DFT results

When a stack of two SrCl2O4 monolayers is calculated with r2SCAN+rVV10 (remark: this method failed a lab check: normal stiffness), the normal stiffness is 59.5 GPa/nm.

When bilayer NbOI2 is calculated with r2SCAN+rVV10 (remark: this method failed a lab check: normal stiffness), the normal stiffness is 39.1 GPa/nm.

When a stack of two TaCoTe4 monolayers is calculated with r2SCAN+rVV10, the normal stiffness is 55.2 GPa/nm, the shear stiffness is 19.4 GPa/nm and the gap between the layers' outermost nuclei is 2.89 Å.

When a stack of two Ta2S monolayers is calculated with r2SCAN+rVV10, the normal stiffness is 95.3 GPa/nm, the shear stiffness is 63.0 GPa/nm and the gap between the layers' outermost nuclei is 2.37 Å.

We ran r2SCAN+rVV10 on a stack of two CrSBr monolayers (remark: this method failed a lab check: normal stiffness) and found that its normal stiffness is 31.4 GPa/nm.

We ran r2SCAN+rVV10 on a stack of two RhTe2 monolayers and found that its normal stiffness is 124 GPa/nm, its shear stiffness is 40.6 GPa/nm and its gap between the layers' outermost nuclei is 2.70 Å.

When a stack of two Pb2As2Te5 monolayers is calculated with r2SCAN+rVV10, the normal stiffness is 27.0 GPa/nm, the shear stiffness is 17.5 GPa/nm and the gap between the layers' outermost nuclei is 2.83 Å.

We ran r2SCAN+rVV10 on a stack of two NaW2O2Br6 monolayers (remark: this method failed a lab check: normal stiffness) and found that its normal stiffness is 44.3 GPa/nm.

When a stack of two As2Te3 monolayers is calculated with r2SCAN+rVV10, the normal stiffness is 35.2 GPa/nm, the shear stiffness is 11.7 GPa/nm and the gap between the layers' outermost nuclei is 3.12 Å.

When a stack of two Nb2CuS4 monolayers is calculated with r2SCAN+rVV10, the normal stiffness is 79.8 GPa/nm, the shear stiffness is 11.4 GPa/nm and the gap between the layers' outermost nuclei is 3.04 Å.

We ran r2SCAN+rVV10 on a stack of two HfTe2 monolayers and found that its normal stiffness is 52.5 GPa/nm, its shear stiffness is 19.5 GPa/nm and its gap between the layers' outermost nuclei is 3.29 Å.

When a stack of two Mn(OH)2 monolayers is calculated with r2SCAN+rVV10 (remark: this method failed a lab check: normal stiffness), the normal stiffness is 156 GPa/nm.

We ran r2SCAN+rVV10 on a stack of two Re3Se4Cl monolayers (remark: this method failed a lab check: normal stiffness) and found that its normal stiffness is 50.0 GPa/nm.

We ran r2SCAN+rVV10 on a stack of two TaReTe4 monolayers and found that its normal stiffness is 44.5 GPa/nm, its shear stiffness is 17.5 GPa/nm and its gap between the layers' outermost nuclei is 2.91 Å.

We ran r2SCAN+rVV10 on a stack of two CdI2O6 monolayers (remark: this method failed a lab check: normal stiffness) and found that its normal stiffness is 107 GPa/nm.

We ran r2SCAN+rVV10 on a stack of two CoPtTe4 monolayers and found that its normal stiffness is 89.4 GPa/nm, its shear stiffness is 26.4 GPa/nm and its gap between the layers' outermost nuclei is 2.75 Å.